Computed values

When Ga_N in hexagonal gallium(III) nitride (charge +3, spin 1/2, about Cs symmetry, nucleus: Ga with 2 N at 2.13 Å and 3 Ga at 2.38 to 2.39 Å, part of the defect and with the most spin) is calculated with HSE06 (remark: this charge is never the stable one; the isotropic part lacks core polarization), the A_iso(⁶⁹Ga) is 427 MHz and the Ga-69 dipolar hyperfine constant A_dip (A∥ = A_iso + 2A_dip) is 126 MHz.

We ran PBEsol on HSE06 geometries on C_O–N_O in beta-gallium(III) oxide (space group No. 12) (charge 0, spin 1/2, on the O site with 3 Ga at a mean 1.87 Å and the O site with 3 Ga at a mean 1.87 Å, about Cs symmetry, nucleus: Ga with 3 O at 1.83 to 1.86 Å and 1 C at 2.05 Å, 2.05 Å from the atom with the most spin, mean of 2 alike) (remark: this charge is never the stable one; the isotropic part lacks core polarization) and found that its A_iso(⁶⁹Ga) is 397 MHz and its Ga-69 dipolar hyperfine constant A_dip (A∥ = A_iso + 2A_dip) is 32.3 MHz.

When a vacancy of Zn next to interstitial H in InGaZnO4 (space group P2/m) (Ga and Zn ordered in rows, charge 0, spin 1/2, about C1 symmetry, nucleus: Ga with 4 O at 1.82 to 1.88 Å, 2.69 Å from the atom with the most spin) is calculated with HSE06 (remark: this charge is never the stable one; the isotropic part lacks core polarization), the A_iso(⁶⁹Ga) is -31.4 MHz and the Ga-69 dipolar hyperfine constant A_dip (A∥ = A_iso + 2A_dip) is 0.23 MHz.